Computed values

* tetragonal AsLa<sub>2</sub>O<sub>8</sub>V (No. 119): HSE06 (remark: doubtful: it includes the strain energy of another functional's geometry) mixing energy relative to LaVO<sub>4</sub> and LaAsO<sub>4</sub> in the I41/amd structure -0.336 meV per atom